First-principles data

DFT-PBEsol gives a (11-20)-oriented α-lithium aluminate surface (slab thickness = 4.2 Å) an electron affinity χ of 2.75 eV.